According to r2SCAN+rVV10, LiBiP2Se6 [R-3] has a cell volume per atom of 25.3 Å^3/atom.

According to r2SCAN, cubic FeBe4Si [No. 216] has a cell volume per atom of 8.2 Å^3/atom.

At the r2SCAN+rVV10 level, monoclinic NpO2(IO3)2 [No. 14] shows a cell volume per atom of 15.5 Å^3/atom.

According to r2SCAN+rVV10, monoclinic Na3HgAs [No. 11] has a cell volume per atom of 26.3 Å^3/atom.

At the r2SCAN+rVV10 level, Ba3Pt4Bi4 [P-1] shows a cell volume per atom of 28.9 Å^3/atom.

At the r2SCAN level, tetragonal Ba2ZnGa4Al3 [No. 115] shows a cell volume per atom of 22.5 Å^3/atom.

At the r2SCAN level, orthorhombic Ba2Ga3Sn [No. 69] shows a cell volume per atom of 30.4 Å^3/atom.

According to r2SCAN+rVV10, orthorhombic KAuUSe3 [No. 63] has a cell volume per atom of 26.8 Å^3/atom.

According to r2SCAN, rhombohedral AgSeS [No. 160] has a cell volume per atom of 22.9 Å^3/atom.

According to r2SCAN, monoclinic MgAgAl4 [No. 12] has a cell volume per atom of 17.1 Å^3/atom.

According to r2SCAN, orthorhombic K2BaOsO5 [No. 71] has a cell volume per atom of 15.9 Å^3/atom.

At the r2SCAN level, monoclinic Ca5PaN5 [No. 12] shows a cell volume per atom of 16.7 Å^3/atom.

At the r2SCAN level, TiIrGe [P-62c] shows a cell volume per atom of 15.4 Å^3/atom.

At the r2SCAN level, tetragonal HfRh4Zn2Sn [No. 123] shows a cell volume per atom of 15.0 Å^3/atom.

At the r2SCAN level, monoclinic HfPdAu4 [No. 12] shows a cell volume per atom of 17.3 Å^3/atom.

At the r2SCAN+rVV10 level, AuSnTe [P213] shows a cell volume per atom of 25.8 Å^3/atom.

At the r2SCAN level, trigonal KLiCdS2 [No. 156] shows a cell volume per atom of 23.3 Å^3/atom.

According to r2SCAN+rVV10, cubic Rb3SeF [No. 221] has a cell volume per atom of 30.2 Å^3/atom.

At the r2SCAN level, monoclinic Sr2FeGeN [No. 11] shows a cell volume per atom of 23.0 Å^3/atom.

According to r2SCAN, orthorhombic Hf2TiFe [No. 44] has a cell volume per atom of 17.7 Å^3/atom.

At the r2SCAN+rVV10 level, Cs2LiAs [Cmcm] shows a cell volume per atom of 36.4 Å^3/atom.

At the r2SCAN level, CaPd7Ge2 [I4/mmm] shows a cell volume per atom of 16.7 Å^3/atom.

At the r2SCAN level, monoclinic Sr8Pd2Au [No. 12] shows a cell volume per atom of 41.8 Å^3/atom.

At the r2SCAN level, Ba8Pd3Pt2 [C2/m] shows a cell volume per atom of 41.9 Å^3/atom.